Simulation summary

## lanthanum chromate(V) (LaCrO4) (I4_1/amd)
r2SCAN+U results
density: 4.71 g/cm3
energy relative to the most stable decomposition products: 2 meV atom⁻¹

## ordered Ga0.25Al0.75As (P-43m)
r²SCAN results
density: 4.10 g/cm3
energy relative to the most stable decomposition products: 3 meV atom⁻¹
atomization energy per atom: 3.71 eV/atom

## VB2O4 (C2/c)
r²SCAN results
density: 4.08 g/cm3
energy relative to the most stable decomposition products: 18 meV atom⁻¹
atomization energy per atom: 6.56 eV/atom

## Ba3Hf2TiS9 (P6_3/mmc)
r²SCAN results
density: 5.03 g/cm3
energy relative to the most stable decomposition products: 39 meV atom⁻¹
atomization energy per atom: 5.38 eV/atom

## Hg2Te (P-3m1)
r²SCAN results
density: 10.52 g/cm3
energy relative to the most stable decomposition products: 113 meV atom⁻¹
atomization energy per atom: 1.09 eV/atom
DOS(EF): 0.37 per eV per atom

## LiPd3H4 (I4/mmm)
r²SCAN results
density: 8.23 g/cm3
energy relative to the most stable decomposition products: 28 meV atom⁻¹
atomization energy per atom: 3.12 eV/atom
DOS(EF): 0.20 per eV per atom

## Cu3ZrTeI5 (P3_1)
r2SCAN+rVV10 results
density: 5.57 g/cm3
energy relative to the most stable decomposition products: 55 meV atom⁻¹
atomization energy per atom: 3.35 eV/atom

## Mn5TiO12 (C2/m)
HSE results
density: 5.11 g/cm3
energy relative to the most stable decomposition products: 14 meV atom⁻¹